With MACE-MPA-0 (machine-learned potential), we obtain for CdZn3Se3Te [Cm] (remark: without LO-TO splitting) a top optical phonon of 184 cm⁻¹.